When an N atom (in Cl3H3MoN2; bonded to H, N and Mo) of the adsorbed product of the step O-MoCl4* + N2H4 → O-MoCl3(NHNH2)* + HCl (earlier: MoCl5 binds at O-H and loses Cl as HCl) on (101) face of alpha-cristobalite SiO2 carrying 4.9 hydroxyls per square nanometre as single silanols (adsorbed at a surface density of 0.61 × 10¹⁴ per cm²) is calculated with HSE06 ΔSCF on r2SCAN+rVV10 geometries (remark: its lab check passed, but had no case like this; the product may have lower forms), the BE(N 1s) relative to E_vac of the surface prior to adsorption (single-line experimental calibration) is 406.05 eV.

We ran r2SCAN ΔSCF on r2SCAN+rVV10 geometries on a surface N atom (bonded to 2 H and Si, and to Hf of the adsorbate; donating 2 H bonds to N; level with the adsorbate-free surface's top heavy atom) beside intact adsorbed HfBr4 on β-Si3N4(0001) with 6.0 NH2 and 6.0 NH per nm² (coverage 0.67 per nm²) (remark: its lab check passed, but had no case like this) and found that its BE(N 1s) relative to E_vac of the surface prior to adsorption (single-line experimental calibration) is 402.80 eV, its XPS chemical shift of N 1s from the substrate component is 2.38 eV, its ΔBE_initial(N 1s) vs. substrate peak is 2.02 eV and its N 1s core-level shift from the substrate line (final-state part only) is 0.36 eV.